Simulation summary

Q: What does GGA-PBEsol give for In_4 cluster on α-cristobalite SiO₂(101) with 4.9 single silanols per nm² (no chemical reaction with the support) (remark: the same calculation in r2SCAN+rVV10 missed its lab check; a larger cell may hold a lower, longer shape; the flat form isn't level)?
A: The energy of the heaped or upright form less the flat-lying form is 0.16 eV.

Task: estimate the GGA-PBEsol result for a 6-atom Cu cluster on TiN(111), with a full layer of O in the places of the next N, and H on one O in three (no chemical reaction with the support) (remark: the same calculation in r2SCAN+rVV10 missed its lab check; rests on an intact structure that is metastable against reacting with the surface; an idealized termination; the flat form isn't level).
Answer: energy of the heaped or upright form less the flat-lying form -0.60 eV